Computed values

Compound, Symmetry, Functional, Remark, Electron effective mass [m0]
Zn2CdSSe2, No. 119, mBEEF, -, 0.15
Au2ZnSiTe4, I-4, HSE06, -, 0.06
LiPbNO, R3m, TASK, -, 0.12
Al5ScN6, No. 115, r²SCAN, -, 0.57
Na2KBP2, No. 139, PBEsol, doubtful, 0.50
Bi2Ca2Sr3O2, No. 115, PBEsol, -, 0.17
InCuSiS4, No. 82, optB88-vdW, -, 0.25
PbMgC4N4S4, No. 82, r²SCAN+rVV10+SOC, -, 1.86
SnGa2ZnN4, No. 121, PBEsol, -, 0.09
Ga2AlAs2P, Cm, PBEsol, -, 0.15
MoWSrBaO8, No. 82, PBEsol, doubtful, 2.60
MnPSe, No. 31, PBEsol, doubtful: the gap is so narrow that the bands may be inverted, 0.72